DFT results

| Crystal | Space group | Case | Theory | Remark | Substitution energy E_sub [eV] |
|---|---|---|---|---|---|
| orthorhombic SrCaMnSe3 | Cmcm | Se-site Cl (6-fold site), 1 in 18 | DFT (r2SCAN) | not the ground state | 0.91 |
| tetragonal Zn2SiO4 | I-42d | Si-site Rh, 1 in 6 | DFT (PBEsol) | - | 9.26 |
| tetragonal BaCo2N2 | I4/mcm | N-site O, 1 in 12 | hybrid DFT (HSE06) | - | -1.40 |
| Ag2InBSe4 | I-4 | Tl substituting for In, 1 in 4 | r2SCAN+D3(BJ)-ATM | doubtful: it includes the strain energy of another functional's geometry | 1.11 |
| MgHfBi | I4/mmm | Zr substituting for Hf, 1 in 10 | DFT (LDA) | doubtful: it includes the strain energy of another functional's geometry | -0.34 |
| orthorhombic Hf2ZrIrAu2Al3 | Amm2 | Zr-site Ti, 1 in 4 | DFT (PBEsol) | - | 0.61 |
| cubic Mn2CoAl | F-43m | Al-site Cd, 1 in 8 | r2SCAN+rVV10 | doubtful: the run may have ended in a false, metastable or unconverged electronic or spin state | 1.84 |
| rhombohedral MgSc2GeO6 | R3 | Sc-site Zr (site 1 of 2), 1 in 14 | DFT (PBEsol) | - | 2.12 |
| MgZn3S2Se2 | P3m1 | Ag substituting for Zn (site 4 of 6), 1 in 18 | AM05 | doubtful: it includes the strain energy of another functional's geometry | 2.03 |
| K2Mo3As3 | P-6m2 | Ge substituting for As (site 1 of 2), 1 in 12 | hybrid DFT (HSE06) | doubtful: it includes the strain energy of another functional's geometry | 1.18 |
| hexagonal Hf10In3Sb3 | P-62m | In-site Ga, 1 in 6 | optB88-vdW | doubtful: it includes the strain energy of another functional's geometry | -0.91 |
| tetragonal Ga4NAs2Sb | I-42m | N-site C, 1 in 4 | DFT (LDA) | doubtful: it includes the strain energy of another functional's geometry | 2.43 |
| trigonal ordered Sc0.125In0.375Al0.5N | P3m1 | In-site Pb (site 3 of 3), 1 in 9 | DFT (LDA) | doubtful: it includes the strain energy of another functional's geometry | 2.29 |
| In3Ga5As8 | Fmm2 | Ge substituting for As (next to 4 Ga), 1 in 16 | PET-OMAD-S (machine-learned potential) | - | 0.91 |
| trigonal Ni2In3 | P-3m1 | Ni-site Cd, 1 in 12 | DFT (PBEsol) | - | 1.16 |
| monoclinic ordered Ge0.75Si0.25 | P2_1/m | Ge-site Sb (site 4 of 6), 1 in 24 | DFT (PBEsol) | - | 0.76 |